Simulation summary

According to r2SCAN, La3AuSnS7 in P63 (remark: without LO-TO splitting) has a top zone-centre optical mode of 387 cm-1.